Calculated properties

* Ca2LaN2 in No. 12: HSE12s calculated band gap 0.00 eV
* AlGaSSe2 in No. 160: OFR2 calculated smallest direct gap 1.756 eV
* HfAuLi2 in F-43m, on the lattice of HfAuZn2: vdW-DF3-opt2 calculated band gap 0.00 eV
* ordered Ta3Te0.5S1.5 in No. 38: vdW-DF3-opt2 density of states within about 0.4 eV of the Fermi level 0.561 states/eV per atom
* Ti2PtAl3 in No. 65: PBEsol lowest optical phonon at the zone centre (negative if imaginary) 112.8 cm⁻¹
* Sb2S2Se in No. 166, -0.75% biaxial strain parallel to (0001): rVV10 (remark: without LO-TO splitting) highest zone-center phonon frequency 263 cm⁻¹
* SrCO3 in No. 160, -0.75% biaxial strain parallel to (11-20): MS0 energy relative to the unstrained cell 0.766 meV/atom, mean in-plane stress, positive in tension -0.863 GPa
* MnAu4 in No. 12: PBEsol+DMFT (remark: not the ground state) largest lasting moment of a d shell in the paramagnet 3.887 μB, largest instantaneous moment of a d shell 3.974 μB
* vacancy-ordered double perovskite Cs2TeI6: HSE06 calculated band gap 2.06 eV [measured: optical gap 1.59 eV (approximate, UV-visible diffuse reflectance)]
* Fr2PdPtO4 in No. 38: HSE06 calculated band gap 0.00 eV
* HfScZn2 in No. 225: PBEsol elastic Debye temperature 309.4 K
* W3SiGe5 in No. 5, +5.4% [001]/[010] shear strain: r²SCAN mean distance to the nearest neighbour 2.593 Å, shortest distance from Ge to its first shell of neighbours 2.587 Å, longest distance from Ge to its first shell of neighbours 2.807 Å